Formula, System, Method, Remark, QCC C_Q for In-115 [MHz], EFG asymmetry parameter η
"InGaZnO4 (amorphous, low density, 5.24 g/cm³)", "In atom (bonded to 5 O; 3.73 Å from the defect) at interstitial H (charge -1; as H on metal; nearest metals Zn at 1.7 Å, Zn at 1.8 Å, Zn at 3.5 Å, Ga at 3.6 Å and In at 3.7 Å)", r2SCAN, "such values missed their lab check, which had only other elements; a learned potential made the glass; usually not the lowest form at this charge; includes a lasting rearrangement of the glass", 219, 0.21